Simulation summary

A Sb-for-S substitution (6-fold site) in CsAgS<sub>3</sub> (space group C2/c, No. 15) (1 in 24) was studied in DFT-HSE06, where its calculated maximum bandgap in the neighbourhood of the Fermi energy equals 1.340 eV, its calculated occupied-unoccupied gap equals 1.340 eV, its net spin magnetisation per cell equals 1 μ_B and its largest on-site spin moment equals 0.244 μ_B.

A neutral Se vacancy (site 1 of 2) in Zn2SSe (space group Pmc21) (32-atom cell) was studied in r2SCAN+D4, where its calculated maximum bandgap in the neighbourhood of the Fermi energy equals 1.954 eV and its calculated occupied-unoccupied gap equals 1.954 eV.

Within DFT-HSE06, a Ga-for-Pb substitution in PbB<sub>2</sub>ZrO<sub>6</sub> (space group R-3, No. 148) (1 in 7) is found to have a calculated maximum bandgap in the neighbourhood of the Fermi energy of 2.486 eV, a calculated occupied-unoccupied gap of 1.430 eV, a net spin magnetisation per cell of 1 μ_B and a largest on-site spin moment of 0.425 μ_B.

Within DFT (LDA), a P-for-Sb substitution in Ga<sub>5</sub>AlAs<sub>5</sub>Sb (space group Cm, No. 8) (1 in 4) is found to have a calculated maximum bandgap in the neighbourhood of the Fermi energy of 0.505 eV and a calculated occupied-unoccupied gap of 0.505 eV.

A P-for-S substitution (site 2 of 2) in a sheet of ordered InSe<sub>0.75</sub>S<sub>0.25</sub> (1 in 4) was studied in DFT-r2SCAN, where its calculated maximum bandgap in the neighbourhood of the Fermi energy equals 1.125 eV and its calculated occupied-unoccupied gap equals 0.535 eV.

A Cd-for-Co substitution in Cr<sub>2</sub>CoGaO<sub>6</sub> (space group R3, No. 146) (1 in 4) was studied in DFT-HSE06 (remark: doubtful), where its calculated maximum bandgap in the neighbourhood of the Fermi energy equals 1.215 eV.

Within DFT-HSE06, Te substituting for S (site 1 of 3) in 6H-ZnS (space group P63mc) (1 in 24) is found to have a calculated maximum bandgap in the neighbourhood of the Fermi energy of 2.739 eV and a calculated occupied-unoccupied gap of 2.739 eV. When undoped ZnS (6H, P63mc) is measured, the band gap is 3.84 eV.

Within SCAN+rVV10, AgBi<sub>2</sub>O<sub>3</sub>F (space group P2<sub>1</sub>/m, No. 11) is found to have a calculated maximum bandgap in the neighbourhood of the Fermi energy of 1.661 eV and a calculated occupied-unoccupied gap of 1.661 eV.